Q: What does GFN1-xTB (tight binding) give for a neutral S-site vacancy (site 2 of 4) in NbW2MoS8 (Imm2, orthorhombic) (24-atom supercell)?
A: The density of electronic states g(E) within roughly 0.4 eV on either side of the Fermi level is 0.245 states/eV per atom.

Q: What does r2SCAN+D3(BJ) give for a neutral In interstitial in In3Al2NP4 (Cm) (30-atom cell)?
A: The total spin magnetic moment of the cell is 1 μ_B.

Q: What does DFT (r2SCAN) give for a (101)-oriented slab of Ta5Nb2 (film thickness ~10 Å, {710}-oriented with respect to the parent cubic axes, W in place of the outermost Ta)?
A: The density of electronic states g(E) within roughly 0.2 eV on either side of the Fermi level is 0.968 states/eV per atom.

Task: estimate the hybrid DFT (HSE06) result for a substitutional Li impurity at the Ge site in Zr3GeO8 (I-42m, tetragonal) (1 out of 4).
Answer: substitution energy 8.0 eV